crystal & symmetry & case & theory & cell volume per atom [A^3/atom] \\
\hline
Ge$_3$Si & P$\bar{4}$m2, No. 115 & - & r2SCAN meta-GGA & 22.2 \\
GaIn$_2$As$_3$ & Cm, No. 8 & Cm atomic arrangement & PET-OMat-S (machine-learned potential) & 27.7 \\